First-principles data

According to r2SCAN meta-GGA, tetragonal Al1 Ni2 Sb1 Zr2 in I-42d, No. 122 has a mean electron mass of 0.70 m_e.

According to r²SCAN+rVV10 shifted to the HSE06 gap, monoclinic Cl4 Tl1 Y1 in C2/c, No. 15 has an onset of direct absorption at 1 per μm of 5.11 eV, a calculated onset above band gap of 0.17 eV, an onset of direct absorption at 10 per μm of 5.48 eV, a direct absorption at 589 nm of 0.00 per μm and an efficiency of an ideal solar cell 0.5 μm thick by direct absorption of 0.0 %.

At the r2SCAN meta-GGA level, orthorhombic Pd3 Rh2 Y1 in Cmmm, No. 65 shows an elastic constant (C11) of 262 GPa, an elastic constant (C12) of 134 GPa, an elastic constant (C13) of 120 GPa, an elastic constant (C22) of 259 GPa, an elastic constant (C23) of 98.6 GPa and an elastic constant (C33) of 312 GPa.

According to r2SCAN meta-GGA, tetragonal Fe1 Pd3 Pt4 in I4/mmm, No. 139 has a log moment slope with log volume of 0.47 and a hydrostatic bulk modulus of 224 GPa.

At the r²SCAN+rVV10 level, RbK2BiSe3 in P213 shows a mean electron mass of 3.40 m_e.

According to r2SCAN meta-GGA, tetragonal Al1 Ir2 Mn2 Ti2 Zn1 in P-4m2, No. 115 has a sizes of spin moments (with spin-orbit coupling, Mn) of 3.65 μB.

According to r2SCAN meta-GGA, Ca2MgRh4As3 in P-4m2 has an interband ε2 (3 eV) of 9.0 and an interband ε2 (5 eV) of 5.3.

At the r²SCAN+rVV10 level, C13H11IN2O4S in P-1 shows a quadrupole coupling size (I) of 1784 MHz and a highest NQR line (I) of 534 MHz.

At the r²SCAN+rVV10 level, triclinic C₆H₄BClFIO₂ in P-1, No. 2 shows a nearest neighbours (I–Cl) of 2.50 Å.

At the r2SCAN meta-GGA level, double perovskite LiSr₂ReO₆ in Fm-3m, No. 225 shows a bulk modulus of 105 GPa.

According to r2SCAN meta-GGA, rhombohedral Na4 Sb1 Sc3 Se8 in R-3m, No. 166 has a nearest neighbours (Sc–Se) of 2.74 Å, a nearest neighbours (Sb–Se) of 2.83 Å and a nearest neighbours (Na–Se) of 2.94 Å.

At the r2SCAN meta-GGA level, trigonal C1 N1 Ti3 Zn1 in P-3m1, No. 164 shows an electrons per atom (filled shells, Ti 3d) of 2.8, a band centre from the Fermi level (filled shells, Ti 3d) of -2.68 eV, an electrons per atom (filled shells, Zn 3d) of 9.9, a band centre from the Fermi level (filled shells, Zn 3d) of -6.88 eV, an electrons per atom (filled shells, C 2p) of 3.4 and a band centre from the Fermi level (filled shells, C 2p) of -3.31 eV.

According to r2SCAN meta-GGA, orthorhombic Au2 Ba3 In9 in Immm, No. 71 has an electrons per atom (filled shells, In 5p) of 2.3 and a band centre from the Fermi level (filled shells, In 5p) of -2.65 eV.

At the r²SCAN+U level, triclinic Cd1 Cl6 Fe1 Li2 in P1, No. 1 shows a net moment of 0.0 μB/atom.

At the r2SCAN meta-GGA level, Hf2RhAu3 in P4mm shows a nearest neighbours (Hf–Au) of 2.80 Å, a nearest neighbours (Hf–Rh) of 2.80 Å, a nearest neighbours (Rh–Au) of 2.83 Å and a nearest neighbours (Au–Au) of 2.86 Å.

According to r2SCAN meta-GGA, the 193Ir Mössbauer parameters of orthorhombic Ir1 La1 Zn2 in Cmcm, No. 63 has an isomer shift against Ir metal (Ir) of 1.29 mm/s.

According to r²SCAN+rVV10, triclinic C₃₆H₃₀Cl₄O₂P₂Ti in P-1, No. 2 has an electron density of states mass of 19 m_e, an effective density of conduction states at 300 K of 2e+21 per cm³, a distance to the next conduction band of 0.12 eV, a hole mass of 18 m_e, a hole density of states mass of 9.6 m_e and an effective density of valence states at 300 K of 7.5e+20 per cm³.

According to r2SCAN meta-GGA, orthorhombic In6 La5 Mg1 in Immm, No. 71 has a nearest neighbours (Mg–In) of 3.10 Å and a nearest neighbours (La–In) of 3.30 Å.

At the r²SCAN+rVV10 level, triclinic Se11 Ta2 Tl4 in P-1, No. 2 shows a calculated least direct gap with spin-orbit coupling of 1.20 eV.

According to r²SCAN+U+rVV10, triclinic Bi1 Cl8 Mn2 in P-1, No. 2 has an energy above hull of 58 meV/atom, a density of 3.37 g/cm³ and a formation energy with spin-orbit coupling of -1.220 eV/atom.

According to r²SCAN+rVV10, Ca7SeBr12 in R-3 has an electron mass (in the ab plane) of 0.78 m_e and an electron mass (along c) of 0.91 m_e.

At the r2SCAN meta-GGA level, Ta4C3N in Pm-3m shows a shear modulus of 213 GPa, a Young's modulus of 529 GPa, a Poisson ratio of 0.24, a density of 14.6 g/cm³, a hydrostatic bulk modulus of 344 GPa and a universal anisotropy index of 0.48.

According to r2SCAN meta-GGA, the 99Ru Mössbauer parameters of rhombohedral Rh1 Ru2 Y4 in R-3m, No. 166 has an isomer shift against Ru metal (Ru) of 0.13 mm/s, a quadrupole coupling (Ru) of -0.08 mm/s, a field gradient Vzz (Ru) of -0.97 ×10²¹ V/m² and a field gradient's asymmetry (Ru) of 0.00.

At the r2SCAN meta-GGA level, orthorhombic Bi1 Mg1 O3 in Pnma, No. 62 shows a mean Bader basin volume (Bi) of 15.0 Å³, a mean Bader basin volume (Mg) of 4.6 Å³ and a mean Bader basin volume (O) of 13.3 Å³.

According to r2SCAN meta-GGA, C15 HfFe₂ has a nearest neighbours (Fe–Fe) of 2.49 Å and a nearest neighbours (Hf–Fe) of 2.91 Å.

According to r2SCAN meta-GGA, orthorhombic Pd1 Sn6 Sr1 in Amm2, No. 38 (remark: metallic, and in good metals electrons carry most of the heat) has a bulk over shear modulus of 2.75, a longitudinal sound speed of 3.08 km/s, a transverse sound speed of 1.53 km/s, a mean sound speed of 1.71 km/s, a Debye temperature of 170 K and a minimum lattice thermal conductivity of 0.38 W/(m K).

At the r2SCAN meta-GGA level, cubic Ba2 O6 Sc1 Sn1 in Fm-3m, No. 225 shows a states at Fermi level with spin-orbit coupling of 0.54 per eV per atom.

According to r2SCAN meta-GGA, monoclinic Ag1 Mg8 Pd2 in Cm, No. 8 has a plasma frequency of 6.16 eV, a rms Fermi velocity of 9.01 ×10⁵ m/s, a resistivity times mean free path of 12.5 ×10⁻¹⁶ Ω m², a lowest plasma frequency of 5.31 eV, a highest plasma frequency of 6.73 eV and a resistivity times mean free path along best axis of 10.7 ×10⁻¹⁶ Ω m².

At the r2SCAN meta-GGA level, tetragonal Au2 Mg4 Y1 in P4₂/mnm, No. 136 (remark: metallic, and in good metals electrons carry most of the heat) shows a bulk over shear modulus of 3.37, a longitudinal sound speed of 3.57 km/s, a transverse sound speed of 1.65 km/s, a mean sound speed of 1.85 km/s, a Debye temperature of 199 K and a minimum lattice thermal conductivity of 0.49 W/(m K).

According to r2SCAN meta-GGA, orthorhombic Ni2 Sc3 Si3 in Cmcm, No. 63 has an electrons per atom (filled shells, Sc 3d) of 1.9, a band centre from the Fermi level (filled shells, Sc 3d) of -2.24 eV, an electrons per atom (filled shells, Ni 3d) of 8.9, a band centre from the Fermi level (filled shells, Ni 3d) of -2.42 eV, an electrons per atom (filled shells, Si 3p) of 3.3 and a band centre from the Fermi level (filled shells, Si 3p) of -3.25 eV.

At the r2SCAN meta-GGA level, tetragonal La2 Pd4 Sn1 Zn3 in P-4m2, No. 115 shows a field gradient Vzz (La) of -1.81 ×10²¹ V/m², a field gradient's asymmetry (La) of 0.27, a quadrupole coupling size (La) of 9.00 MHz, a highest NQR line (La) of 1.91 MHz, a field gradient Vzz (Sn) of -5.06 ×10²¹ V/m² and a field gradient's asymmetry (Sn) of 0.00.

According to r²SCAN+rVV10, trigonal Bi2 Se1 Y3 in P-3m1, No. 164 has an elastic constant (C11) of 117 GPa, an elastic constant (C12) of 33.3 GPa, an elastic constant (C13) of 49.6 GPa, an elastic constant (C33) of 105 GPa, an elastic constant (C44) of 58.1 GPa and an elastic constant (C14) of 19.9 GPa.